When Fe2SnPb (space group Imm2, #44) is calculated with PBEsol, the net magnetization is 0.99 μB/atom.

When CeAgO (space group P4/nmm, #129) is calculated with PBEsol+SOC, the net magnetization is 0.24 μB/atom.

When Pd4Ni (space group I4/mmm, #139) (-1% uniaxial strain parallel to [110]) is calculated with PBEsol, the net magnetization is 0.41 μB/atom.

We ran optB88-vdW on Na2TiCrTe4 (space group P2/m) and found that its net magnetization is 0.50 μB/atom.